* Ta solute at the bcc Mo Σ17(530)[001] STGB, substituting for Mo, 1.15 solute atoms per nm²: r²SCAN min. Ta-Mo interatomic distance, d_min 2.72 Å, net Bader charge of the Ta solute atom 0.68 e, GB expansion along the plane normal, referenced to the clean GB 0.02 Å
* reaction of Rh(CH2CHCH2)(CO)2 with PH3 to form Rh(PH2)(CO)2 and CH3CHCH2 in the gas phase: CCSD(T)//ωB97X-D3(BJ) (remark: the same calculation in ωB97M-V missed its lab check on activation energies; its basis overbinds saddles with such heavy atoms, so the barrier is probably too low) 298 K enthalpy of the transition structure for elementary step 2 of 2 on the singlet PES relative to infinitely separated reactants 76.7 kJ mol⁻¹
* the gas-phase ion-pair formation e⁻ + Nb(SiMe3)Cl4 → Nb(SiMe3)Cl3⁺ + Cl⁻ + e⁻: r2SCAN-D4//ωB97X-D3(BJ) (remark: not checked against measurements; a ground state's spin is unsure) thermodynamic energy threshold E_thr at 0 K 6.95 eV
* Ga2O3 in the amorphous state, Ga atom (neighbours O at 1.86, 1.87 and 1.88 Å; H at 1.62 Å; nearest metal Ga at 3.03 Å; 1.62 Å from the defect) at an O vacancy holding two H (charge +2; as one H on metal and a hydroxyl; the missing O was bonded to 3 Ga; nearest metals Ga at 1.7 Å, Ga at 2.1 Å, Ga at 2.9 Å, Ga at 3.3 Å and Ga at 3.4 Å): r²SCAN (remark: such values missed their lab check; a learned potential made the glass) ⁷¹Ga QCC (C_Q) 10.8 MHz, η_Q 0.81
* amorphous indium zinc oxide with an atomic In:Zn ratio of 2:1, Zn atom (bonded to 5 O; 3.85 Å from the defect) at an O vacancy holding two H (charge 0; as two H on metals; the missing O was bonded to 4 In; nearest metals In at 1.9 Å, In at 2.1 Å, In at 2.4 Å, In at 2.6 Å and In at 3.4 Å): HSE06 on r2SCAN geometries (remark: such values missed their lab check; a learned potential made the glass; the sign means little, as η is near 1) ⁶⁷Zn quadrupole coupling C_Q (eQV_zz/h) -18.6 MHz
* gaseous CuCp(C2H4), name: (cyclopentadienyl)(ethylene)copper: CCSD(T)//ωB97X-D3(BJ) (remark: not checked against measurements; the ion is at best metastable) vertical detachment energy (VDE) of the structurally rearranged anion 0.67 eV
* ZrO2 [Pca21], interstitial Cl: r²SCAN nearest-neighbour Cl–Zr distance, charge state -4 2.42 Å
* reaction MoCl5* → MoCl4* + Cl* on Si-terminated Mo3Si(110) precovered with 7.4 Cl per nm², 1.35 nm² cell: r2SCAN+rVV10//rev-vdW-DF2 (remark: the same calculation in rev-vdW-DF2 missed its lab check on clean surfaces' barriers; the layer rearranges into a higher form than its reference, and a lower one may exist) transition-state energy relative to the adsorbed reactant 1.17 eV, transition-state level on the energy profile, with the gas-phase reactant as zero -0.06 eV
* single manganese atom on the ruthenium (0001) surface covered by a full monolayer of hydrogen at fcc hollow sites, unreacted with the surface: r2SCAN+rVV10 (remark: this method missed its lab check; rests on an intact structure that is metastable against reacting with the surface) energy required to remove the adatom from the surface to vacuum as a free atom 2.62 eV
* reaction of SiF(OCH3)3 with CH3OH to form Si(OCH3)4 and HF in the gas phase: ωB97M-V//ωB97X-D3(BJ) ΔH of reaction at 298 K 36.0 kJ mol⁻¹, ΔG_rxn (100 °C, 1 bar) 46.1 kJ mol⁻¹, ΔG_rxn (200 °C, 1 bar) 49.1 kJ mol⁻¹, ΔG_rxn (300 °C, 1 bar) 52.0 kJ mol⁻¹, ΔG_rxn (400 °C, 1 bar) 55.0 kJ mol⁻¹
* perovskite SrZrO3 with 1 Mg for Sr in 8 formula units, stress-free, space group Pm, pseudocubic axes a ≤ b ≤ c, single domain at 0 K and fixed strain: LDA (remark: the same calculation in r2SCAN+rVV10 missed its lab check) lowest eigenvalue of ε(0) 26.6, intermediate principal static dielectric constant 30.2, static relative permittivity ε_r (maximum principal value) 31.6
* (10-14)-oriented MgCl2 surface, reaction Mg* + 2 Cl* + 2 PF3(g) → Mg vacancy + MgCl2(PF3)2(g) at a top Mg atom (originally bonded to 5 Cl), 1.56 nm² cell: ωB97M-V//r2SCAN+rVV10 (remark: not checked against measurements) overall reaction energy per atom removed 2.88 eV
* amorphous SiO2 with 4.1 OH/nm², band of the antisymmetric Si-O stretch of O bonded to two Si (one mode per cell) at the reacting site before the step O-H* + O-Si(nPr)Cl2* → (O)2Si(nPr)Cl* + HCl (earlier: Si(nPr)Cl3 binds at O-H and loses Cl as HCl), 1.5 nm² cell: r2SCAN+rVV10 (remark: one small patch, and a learned potential made the glass) average bond length for the stretching mode 1.625 Å, longitudinal interatomic force constant (Cartesian IFC) of the bond 24.8 eV/Å²
* wurtzite GaN [P63mc], Mg on Ga's site next to Zn on Ga's site, net spin 2 μB at charge 0 and 1 μB at charge -1: r²SCAN (remark: depends on the cell's size; this method missed its lab check) (0/−) CTL above the VBM 0.16 eV, (0/−) CTL below the CBM 2.21 eV
* splitting of adsorbed SiCl4 into adsorbed SiCl3 and one Cl adatom on the Si-terminated (112) face of tetragonal WSi2 precovered with chlorine at an areal density of 4.8 atoms/nm², 1.24 nm² cell: harmonic transition-state theory on r2SCAN+rVV10//rev-vdW-DF2 (remark: the same calculation in rev-vdW-DF2 missed its lab check on clean surfaces' barriers; the barrier may be too high, as the path starts above the reactants' lowest state; the surface itself rearranges; the layer rearranges into a higher form than its reference, and a lower one may exist) log₁₀ of the forward rate constant k_f (s⁻¹) at 200 °C -7.6, log₁₀ of the forward rate constant k_f (s⁻¹) at 300 °C -4.2, log₁₀ of the forward rate constant k_f (s⁻¹) at 400 °C -1.7, log10 γ (reaction probability per gas-phase collision with the surface, no blocking by the layer, 300 °C) -17.8
* an adlayer of OH on Al-terminated NiAl(100), 1.0 nm² cell: optB88-vdW//rev-vdW-DF2 (remark: not checked against measurements; the surface itself rearranges; at best metastable in rev-vdW-DF2) average formation energy per adsorbed species at 18.1 per square nanometre, relative to H2O and H2 in the gas phase -1.36 eV
* bilayer of MoSiGeN4 (N-Ge-N-Mo-N-Si-N from the bottom) on WSi2N4 with its upper layer shifted 7/12 of the cell's long diagonal from AbBcBbA AbBcBbA stacking, sites lettered from the bottom, anions in capitals, strained to a common lattice, AbBcBbA BcCaCcB is at 1/3: r2SCAN+rVV10 (remark: not checked against measurements) ΔE w.r.t. AbBcBbA BcCaCcB stacking 11.06 meV per unit cell, interlayer gap Δz between the interfacial atomic planes 2.974 Å, dipole potential step (upper vacuum relative to lower vacuum) 512.7 mV
* Ge(100)-(2×1), with one SH and one H on each dimer, and every SH on the same side of the row, reaction S-H* + TiCl4 → S-TiCl3* + HCl (first ligand exchange), 1.28 nm² cell: HSE06-D3(BJ)//r2SCAN+rVV10 (remark: r2SCAN+rVV10 missed its lab check on barriers) E_a from the adsorbed state 0.80 eV, transition state energy with respect to the isolated reactants 0.13 eV, reverse barrier from the adsorbed products 0.07 eV, overall energy barrier including desorption (largest rise from any state to a later one) 0.80 eV
* reaction of TaH(CH3)3Cl with H2 to form TaH2(CH3)3 and HCl in the gas phase: ωB97X-D3(BJ) reaction entropy ΔS_r (298 K, 1 bar) 40.9 J/(mol K), zero-point energy difference (products minus reactants) -0.6 kJ mol⁻¹
* N2H4* → NH2NH* + H* on Ir(111) at an hfac precoverage of 1.9 nm⁻², 1.61 nm² cell, hfac: hexafluoroacetylacetonate: r2SCAN+rVV10//rev-vdW-DF2 (remark: the same calculation in rev-vdW-DF2 missed its lab check on clean surfaces' barriers; the barrier may be too high, as the path starts above the reactants' lowest state) transition-state energy relative to the adsorbed reactant 1.35 eV, transition-state energy relative to the separately adsorbed products 1.17 eV
* W-O bond breaking by acid hydrolysis (H3O⁺, aqueous) in the WO2(OH)-OWO2OH cluster model of WO3, 1 further explicit water, etchant at 1 mol/L, hydrolysis: ωB97M-V/SMD//B3LYP-D4 (remark: this method missed its lab check; rough, as its top isn't a saddle; the metal has fewer neighbors than in many solids, so may react far more easily than its film; the metal may hold too few waters; with so few waters the barrier may be far off; ωB97M-V's barriers on metals are below measured ones; forms with a further bridge, which can be much lower, were left out) ΔG‡(25 °C, largest rise from reactants or any earlier minimum) 43.3 kJ mol⁻¹, log10 of the Eyring rate constant per bond (s⁻¹) at 25 °C and 1 M etchant 5.2
* HfO2(-111) (monoclinic, clean surface), N atom (bonded to 2 C and Zr, and to Hf of the surface; N-C 1.46 to 1.48 Å, N-Zr 2.37 Å, N-surface Hf 2.37 Å) of intact adsorbed ZrCp(NMe2)3, coverage 0.76 per nm²: PBEsol ΔSCF on r2SCAN+rVV10 geometries (remark: not checked against measurements) N 1s core-level shift (CLS) vs. gas-phase CpZr(NMe2)3 N bonded to 2 C and Zr, mean of 3 alike atoms 0.36 eV
* gas-phase reaction LaCp2Cl → LaCp2 + Cl: a collision-limit estimate on PBE0-D3(BJ) (remark: not checked against measurements) log10 k_∞ (s⁻¹), upper bound, 200 °C -40.4, log10 k_∞ (s⁻¹), upper bound, 300 °C -30.4, log10 k_∞ (s⁻¹), upper bound, 400 °C -23.4
* transition state in the aqueous cleavage of the Si-Si bond of SiH(SiH3)2-SiH3 (a cluster model of silicon) by water, no further explicit waters, etchant at 1 mol/L, direct path with no adduct; at this point: Si-O forms, Si-Si breaks and H transfer: B3LYP-D4/C-PCM Si–Si distance to the leaving group 3.120 Å, magnitude of the unstable-mode frequency 224 cm-1, internuclear distance of the nascent Si–O bond 1.832 Å, angle between the forming bond and the leaving-group bond 73 degrees
* the aqueous cleavage of the Si-C bond of Si(OH)F2-CH3 (a cluster model of a low-k organosilicate) by water (helped by ethylenediamine), 3 further explicit waters, etchant at 1 mol/L, associative path: r2SCAN-D4/SMD//B3LYP-D4 (remark: this method missed its lab check) Gibbs free energy of the reactant complex relative to the separated reactants at 25 °C -8.2 kJ mol⁻¹, Gibbs free energy of the first transition state (Si-O bond formation and 2 H transfers) relative to the separated reactants at 25 °C 29.6 kJ mol⁻¹, free energy of the adduct intermediate relative to the isolated reactants at 25 °C -6.2 kJ mol⁻¹, Gibbs energy at 25 °C of the second transition state, where the Si–C bond is cleaved and hydrogen is transferred, referenced to infinitely separated reactants 122.3 kJ mol⁻¹, free energy of the product complex with respect to the isolated reactants at 25 °C -99.7 kJ mol⁻¹
* intact Zn-O bond near the interface of a-Al2O3 on ZnO(11-20), 0.1 Å into the ZnO from interface 1, total charge 0, reaction: Zn-O + H2 → Zn-H + H-O: HISS (remark: one path at one site in one model; the reactants have a lower arrangement; not checked against measurements) initial-state energy relative to the isolated neutral site and gas-phase H2 2.37 eV
* Al vacancy near the interface of SiO2 on polar Al0.25Ga0.75N surfaces, 3.9 Å into the Al0.25Ga0.75N from interface 2, the N face, (000-1), of Al0.25Ga0.75N against SiO2, at a site bonded to 4 N: HSE06 (remark: one site in one model; a metastable level; the defect moves or rebonds away from this site; not converged with the cell's size; this method missed its lab check; includes rebonding) vertical charge transition level above the Al0.25Ga0.75N VBM (charge +3 → +2) 2.28 eV, ionic relaxation energy in charge state +2 after a vertical transition from charge state +3 1.06 eV, vertical charge transition level above the Al0.25Ga0.75N VBM (charge +2 → +3) 0.03 eV, ionic relaxation energy in charge state +3 after a vertical transition from charge state +2 1.19 eV, mass-weighted atomic displacement on charge capture or emission, ΔQ (+3/+2) 4.4 amu^½ Å
* alpha-aluminium oxide [No. 167], germanium at the aluminum position next to yttrium at the aluminum position (Ge_Al–Y_Al), charge +1, atom: Y with 9 O at 2.05 to 2.99 Å, part of the defect: HSE06 ΔSCF on r2SCAN geometries (remark: such values missed their lab check, which had only other elements) Y 3d core-level binding energy shift relative to substitutional Y on the Al site in charge state 0 0.55 eV
* ruthenium diffusion in bulk face-centered cubic copper: PBEsol (remark: the same calculation in r2SCAN missed its lab check) E(substitutional Ru) − E(most stable Ru state there) 0.00 eV, relative energy of the substitutional Ru–vacancy pair on Cu sites, referenced to the most stable Ru state there 1.23 eV
* the reaction Al(CH3CH(CH2)CH3)(EtCp)* → Al(EtCp)* + CH3CH(CH2)CH3* on Al/Ru-terminated RuAl(110): r2SCAN+rVV10//rev-vdW-DF2 (remark: this method puts whole depositions too far uphill; an adsorbate's ring lies on the surface, and has nearly left its metal; the slab's lower magnetic state isn't used) reaction energy relative to isolated adsorbed species, without coadsorbate interactions -0.23 eV
* an isolated pair of neutral Ta and Pb atoms, lowest electronic state found, classical scattering by the repulsive part of the potential, by centre-of-mass energy: scalar-relativistic PBE0 (remark: not checked against measurements) transport cross section at 100 eV 5.95 Å², transport cross section at 300 eV 3.89 Å², transport cross section at 1000 eV 2.28 Å², transport cross section at 3000 eV 1.33 Å²
* InGaZnO4 [P2/m], W on In's site next to interstitial F, Ga and Zn ordered in rows, charge +1, spin 1/2, on the In site with 6 O at a mean 2.19 Å, about Cs symmetry, nucleus: W with 6 O at 1.74 to 2.08 Å, part of the defect and with the most spin: DD-PBE0 on HSE06 geometries (remark: transition-metal guests' couplings missed their lab check; sensitive to the k-mesh; the orbital term is left out, and may be large; the isotropic part lacks core polarization) ¹⁸³W anisotropic HFCC (A∥ − A_iso)/2 -34.3 MHz